1. SiH3SiH adsorbed on the Si-terminated C54 TiSi2(111) surface: r²SCAN+rVV10//rev-vdW-DF2 (remark: the same calculation in rev-vdW-DF2 missed its lab check) formation energy relative to SiH4(g) and H2(g) -0.45 eV